Calculated properties

crystal	space group	method	ΔEf [eV per atom]
Ti₃O₃N₂	Cmcm	r2SCAN	-2.60